Calculated properties

Nb3O7F [Cm]
functional: r²SCAN
electronic permittivity: 5.02
ionic permittivity: 18.8
refractive index: 2.24
birefringence: 0.139
reflectance below the gap: 0.147
electronic polarisability: 18.4 Å³ per formula unit

anorpiment (As2S3) [P-1], electrons
functional: HSE06+SOC
highest power factor over relaxation time (300 K): 11 ×10¹⁰ W/(m K² s)
highest power factor over relaxation time (600 K): 18 ×10¹⁰ W/(m K² s)
highest power factor over relaxation time (900 K): 23 ×10¹⁰ W/(m K² s)

BaGa2Se4 [Cccm], at 600 K
functional: r²SCAN+rVV10
lattice thermal conductivity (a): 2.0 W/(m K)
lattice thermal conductivity (b): 0.98 W/(m K)
lattice thermal conductivity (c): 0.81 W/(m K)

Ti2Si [P-62m]
functional: r²SCAN
rms displacement at 298 K (Ti, c): 0.066 Å
rms displacement at 298 K (Ti, perpendicular to c): 0.064 Å
rms displacement at 298 K (Si, c): 0.073 Å
rms displacement at 298 K (Si, perpendicular to c): 0.068 Å

BaSr4O5 [C2/m]
functional: r²SCAN
electronic permittivity: 3.61
ionic permittivity: 17.8
refractive index: 1.90
birefringence: 0.002
reflectance below the gap: 0.096
electronic polarisability: 20.0 Å³ per formula unit

Ba4ZrTi3O12 [I4mm]
functional: r²SCAN
largest electrons' part of the Pockels coefficient: 1.19 pm/V

P2TeO6F2 [P-3], holes
functional: HSE06+SOC
Seebeck coefficient at 900 K (doping 1e+18 per cm³): 771 μV/K
Seebeck coefficient at 900 K (doping 1e+19 per cm³): 573 μV/K
Seebeck coefficient at 900 K (doping 1e+20 per cm³): 375 μV/K
Seebeck coefficient at 900 K (doping 1e+21 per cm³): 182 μV/K

ZrOS [P213], at 300 K
functional: r²SCAN
frequency below which heat is carried (50%): 80 cm-1
frequency below which heat is carried (90%): 198 cm-1

Sr3Pd2O6 [C2/c], at 300 K
functional: r²SCAN
frequency below which heat is carried (50%): 63 cm-1
frequency below which heat is carried (90%): 161 cm-1

LuCrO4 [I4122]
functional: r²SCAN+U
vibrational free energy (50 K): 69 meV/atom
vibrational free energy (100 K): 67 meV/atom
vibrational free energy (200 K): 57 meV/atom
vibrational free energy (298 K): 39 meV/atom
vibrational free energy (600 K): -50 meV/atom
vibrational free energy (1000 K): -224 meV/atom

Ruddlesden-Popper Sr2TiO4 [I4/mmm]
functional: r²SCAN
rms displacement along one axis at 0 K (Sr): 0.040 Å
rms displacement along one axis at 0 K (Ti): 0.038 Å
rms displacement along one axis at 0 K (O): 0.060 Å

Ho(CH3ON)2(HCO2)3 [C2]
functional: r²SCAN
strongest infrared line: 1708 cm-1
strongest infrared line's intensity: 1696 km/mol
total infrared intensity: 13858 km/mol
highest polar longitudinal frequency: 3560 cm-1